With r2SCAN+rVV10, we obtain for the reaction [CH3S]* + Mo(CO)6 → [CH3S]Mo(CO)5* + CO at a full inhibitor layer of methanethiol (bound by MeSH + OH* → CH3S* + H2O; 4.5 per nm²) on amorphous Al2O3 with 7.2 OH per nm² (1.11 nm² cell) (remark: one patch of a glass that a learned potential made; the slab has a lower form) a Bader charge of the reacting S atom at the transition state of -0.77 e, a Bader charge of the reacting Mo atom at the transition state of 1.42 e and a Bader charge of the reacting C atom at the transition state of 1.13 e.
Calculations on the reaction [C6H5S]* + Mo(CO)6 → [C6H5S]Mo(CO)5* + CO at a full inhibitor layer of benzenethiol (bound by PhSH + NH2* → C6H5S* + NH3; 3.4 per nm²) on amorphous Si3N4 with 4.3 NH2 and 4.3 NH per nm² (1.16 nm² cell) with r2SCAN+rVV10 (remark: an unconfirmed saddle; one patch of a glass that a learned potential made; the slab has a lower form) yield a Bader charge of the reacting S atom at the transition state of -0.72 e, a Bader charge of the reacting Mo atom at the transition state of 1.40 e and a Bader charge of the reacting C atom at the transition state of 1.12 e.